DFT results

When the etch step (*Si)(*SiH)2SiBr + H2O(g) → (*Si)(*SiH)SiBr(OH) + *SiH2 (H2O breaking the Si-Si chain bond) on Si(110) with a single hydrogen atom chemisorbed on each first-layer silicon atom (cell area 1.25 nm²) is calculated with HSE06-D3(BJ)//r²SCAN+rVV10 (remark: its k-points omit Γ, so the gap may be too wide), the calculated HOMO–LUMO gap of the thin slab before the step, including surface states is 2.51 eV, the highest occupied level of the slab relative to the vacuum level before reaction is -5.71 eV, the position of the slab's lowest empty level prior to reaction, with the vacuum level set to zero is -3.20 eV, the calculated transition-state bandgap of the thin slab with surface states is 2.40 eV and the calculated thin-slab energy gap with the products still on the surface, taking surface states into account is 2.47 eV.
When the etch step (*O)SiF3 + *Si-F → *O-*Si + SiF4(g) (SiF4 leaving, with a neighbour's F; once the site has reacted with 1 HF) on fluorine-terminated (0001) surface of α-quartz SiO2 (9.7 F atoms per nm²) (cell area 1.44 nm²) is calculated with r²SCAN+rVV10 (remark: one edge is a state of the slab's back), the calculated HOMO–LUMO gap of the thin slab before the step, including surface states is 6.56 eV, the calculated transition-state bandgap of the thin slab with surface states is 6.49 eV and the calculated thin-slab band gap including surface states after the reaction step and removal of any gaseous product is 6.45 eV.
We ran HSE06-D3(BJ)//r²SCAN+rVV10 on the etch step (*Ge)GeCl3 + H(g) → *Ge• + GeHCl3(g) (H• breaking the last Ge-Ge back bond; once the site has reacted with 2 Cl2) on dimerized Si0.5Ge0.5(100)-(2×1) with all dimer atoms singly capped by chlorine (at a site with one Ge that starts bonded to Cl at 2.17, Cl at 2.17, Cl at 2.19 and Ge at 2.57 Å, whose 2.57 Å bond breaks, 1.22 nm² cell) (remark: includes the strain of a crowded layer; its k-points omit Γ, so the gap may be too wide; may include the relief of strain in an etched pit; one random arrangement of the alloy) and found that its calculated thin-slab band gap including surface states after the reaction step and removal of any gaseous product is 1.14 eV, its highest occupied energy level of the slab relative to vacuum after the reaction step and removal of any gaseous product is -6.05 eV and its slab LUMO energy vs. vacuum after reaction, with any gas-phase product removed is -4.91 eV.